| Compound | System | Theory | Remark | ¹⁷O C_Q [MHz] |
|---|---|---|---|---|
| amorphous InGaZnO4 generated with a cooling rate of 270 K/ps | O atom (bonded to 2 In, 1 Ga and 1 Zn; 3.44 Å from the defect) at an O vacancy (charge +2; the missing O was bonded to 1 In and 2 Ga; nearest metals Ga at 1.6 Å, Ga at 2.1 Å, In at 2.3 Å, In at 3.3 Å and Zn at 3.6 Å) | HSE06 on r2SCAN geometries | such values missed their lab check; a learned potential made the glass; includes a lasting rearrangement of the glass | -3.28 |